Computed values

Compound & Symmetry & measured & Functional & Bulk resistivity at room temperature [uOhm cm] \\
\hline
rock-salt ZrC & Fm-3m & resistivity = 70 μΩ cm (cubic) & PBEsol & 16.1 \\
CaIr4Si3 & P4/mmm & - & r2SCAN & 11.8 \\
Y3Se2S2 & C2/m & - & PBEsol & 39.6 \\
Li2Ni3Zn4 & P-3m1 & - & r2SCAN & 10.8 \\